In experiments on TaFe2 (P63/mmc), the formation enthalpy is -57.8 kJ/mol. PET-OMat (a learned potential that was trained on PBE), at its own relaxed structure and not DFT's gives C14 Laves phase TaFe2 a formation energy from the elements of -0.21 eV atom⁻¹.